DFT results

compound & space group & system & theory & result \\
\hline
VFe4Al3 & No. 123 & In dopant on an Al site (site 2 of 2), on 1 of 12 sublattice sites & GGA-PBEsol & lattice parameter along the a axis 2.847 Å; lattice constant c 11.47 Å; average of the 8 shortest interatomic distances from the doping site 2.576 Å; volume change per atom 1.869 % \\
TaAu & - & film, in (101) orientation,, thickness ≈ 12 Å, indexed as {111} in the underlying cubic cell, V substituted for the outermost Ta & GGA-PBEsol & vacuum work function 4.64 eV \\